diffusive transport of silicon along the Σ3[1$\bar{1}$0](111) symmetric tilt GB in tungsten (bcc) by PBEsol (remark: the same calculation in r2SCAN missed its lab check) => segregation energy referenced to the solute's lowest-energy site in bulk W (negative values favor segregation) -1.40 eV